First-principles data

Crystal & System & Theory & Shortest bond length N-Ti [Å] & Longest bond length N-Ti [Å] & Bond length N-W (to the adsorbate) [Å] \\
\hline
bare TiN(100) & surface N atom (bonded to 5 Ti, and to W of the adsorbate; level with the adsorbate-free surface's top heavy atom) beside intact adsorbed WOCl4, coverage 0.86 per nm² & r2SCAN+rVV10 & 2.05 & 2.18 & 2.14 \\